{"formula": "La8Hg2Ag", "sg": "C2/m", "xc": "DFT (r2SCAN)", "formation enthalpy [eV atom⁻¹]": -0.3}
{"formula": "orthorhombic TiIrGe", "sg": "Pnma, no. 62", "xc": "MACE-MPA-0 (machine-learned potential)", "formation enthalpy [eV atom⁻¹]": -0.7}
{"formula": "orthorhombic Cu2ZnGeTe4", "sg": "Aem2, no. 39", "xc": "hybrid DFT (HSE06)", "remark": "doubtful: it includes the strain energy of another functional's geometry", "formation enthalpy [eV atom⁻¹]": -0.2}
{"formula": "BaLaTi2O6", "sg": "P4/mmm", "xc": "DFT-PBEsol", "formation enthalpy [eV atom⁻¹]": -3.4}
{"formula": "V2Se5", "sg": "Pmmn", "xc": "rVV10", "formation enthalpy [eV atom⁻¹]": -0.3}
{"formula": "monoclinic La5YSb6", "sg": "C2/m, no. 12", "xc": "TM", "remark": "doubtful: it includes the strain energy of another functional's geometry", "formation enthalpy [eV atom⁻¹]": -1.3}
{"formula": "Sc3Pt2In", "sg": "P4/mmm", "xc": "DFT-PBEsol", "formation enthalpy [eV atom⁻¹]": -1.0}
{"formula": "W2RuPt2Si4", "sg": "P3m1", "xc": "r2SCAN+rVV10", "formation enthalpy [eV atom⁻¹]": -0.1}